DFT results

Compound & Space group & System & Functional & E$_{vac}$ − E$_{CBM}$ [eV] \\
\hline
SrRhO$_6$I(11$\bar{2}$0) surface & No. 149 & thickness t = 10.4 Å & DFT-PBEsol & 5.0 \\
Zr$_2$TiGeO$_8$(100) surface & No. 44 & thickness t = 9.9 Å & DFT (r2SCAN) & 5.0 \\